Computed values

scandium trialuminide (Al₃Sc) in Pm-3m (L12 structure, under a constant hydrostatic pressure of 4 GPa, in tension along [111], other stresses relaxed, stress and strain counted from the hydrostatic state) was studied in DFT (r2SCAN) (remark: past the first instability in r2SCAN), where its lateral strain normal to both the tensile axis and [1-10] at 17.5% elongation equals -1.6 %, its lateral strain normal to both the tensile axis and [1-10] at 20% elongation equals -1.7 %, its lateral strain normal to both the tensile axis and [1-10] at 22.5% elongation equals -1.8 %, its lateral strain normal to both the tensile axis and [1-10] at 25% elongation equals -2.0 %, its lateral strain normal to both the tensile axis and [1-10] at 27.5% elongation equals -2.0 % and its lateral strain normal to both the tensile axis and [1-10] at 30% elongation equals -2.0 %.
Ruddlesden-Popper Sr₅Ti₄O₁₃ with Sr-site Ca substitution (x = 2/2 per formula unit) (lowest arrangement found, stress-free, space group Cc, the ideal Ruddlesden-Popper cell's axes a ≤ b) was studied in DFT (PBEsol) (remark: not checked against measurements), where its a equals 3.889 angstrom, its b-axis length equals 3.889 angstrom, its lattice constant c equals 35.297 angstrom, its unit-cell volume per formula unit (V/Z) equals 266.93 Å^3, its average bond angle at the anions bridging octahedra equals 170.3 deg and its maximum lattice angle deviation from 90° equals 0.3 deg.
Within r²SCAN+rVV10, the reaction Si-H + HBr → Si-Br + H2 of one molecule with one Si-H bond in silicon-rich hydrogenated amorphous silicon nitride (SiN:H) with 13% H (modelled as Si52N56H16) (at one 1.48 Å bond picked for a low transition state, with the attacked Si bonded to 1 H and 3 N, and the leaving H to 1 Si, at the transition state) (remark: the glass is a bond-switching model) is found to have an imaginary frequency ν‡ with the rest of the glass network frozen of 181 cm^-1, a distance of the departing hydrogen atom from the attacked silicon atom of 1.79 angstrom, a Si–Br_mol distance at the attacked Si of 2.80 angstrom, a distance between the attacking molecule's bromine and the transferring hydrogen of 2.09 angstrom and a separation between the leaving and transferred hydrogen atoms of 0.82 angstrom.
a bilayer of GaSe-type Ga2SSe (Se-Ga-Ga-S from the bottom) on ZrS2 in AbC CaaC stacking (sites lettered from the bottom, anions in capitals, strained to a common lattice) was studied in DFT-LDA (remark: not checked against measurements), where its energy relative to AbC AbbA stacking equals 67.74 meV per unit cell, its interlayer distance between facing atomic planes equals 3.521 angstrom and its Δφ (electrostatic potential in vacuum, above minus below) equals 25.7 mV.